Simulation summary

Within r2SCAN meta-GGA, a La<sub>3</sub>Ru electrode on amorphous hafnium oxide (remark: a learned potential made the glass) is found to have a work function of the parted electrode of 2.633 eV.
crystalline Ta3Nb on amorphous ZrO2 with 7 O/nm² between them was studied in r2SCAN meta-GGA (remark: a learned potential made the glass), where its work function of the parted electrode equals 4.860 eV and its unrelaxed work of separation equals 2.298 J/m².
Within r2SCAN meta-GGA, a crystalline Nb<sub>3</sub>HfC<sub>4</sub> electrode on amorphous hafnium oxide, with 4.5 O/nm² at the interface (remark: a learned potential made the glass) is found to have a work function of the parted electrode of 5.092 eV.
an AuIr electrode on amorphous hafnium oxide was studied in r2SCAN meta-GGA (remark: a learned potential made the glass), where its work function of the parted electrode equals 4.984 eV and its unrelaxed work of separation equals 0.622 J/m².